Computed values

- trigonal InAl2N2P (space group P3m1), carbon on the nitrogen site (C_N) (next to 3 Al and 1 In), 12.5% C: DFT (r2SCAN) lattice parameter along the a axis 3.449 Å, c-axis lattice parameter 8.860 Å, average distance from the impurity site to the 4 nearest atoms 2.072 Å, change in average atomic volume -0.080 %